At the SevenNet-0 (machine-learned potential) level, Rh₃Co₄Ti [Pmm2] shows a lowest ω_opt(Γ) (< 0 if imaginary) of 35.94 cm^-1.

At the MACE-MPA-0 (machine-learned potential) level, SrOs₂O₆ [P6₃/mcm] shows a lowest ω_opt(Γ) (< 0 if imaginary) of 37.92 cm^-1.

At the PET-OMat-S (machine-learned potential) level, Cr₄Mo₃ [C2/m] shows a lowest ω_opt(Γ) (< 0 if imaginary) of 179.8 cm^-1.

At the MACE-MPA-0 (machine-learned potential) level, Nb₂TiZr₂N₅ [R3m] shows a lowest ω_opt(Γ) (< 0 if imaginary) of 75.87 cm^-1.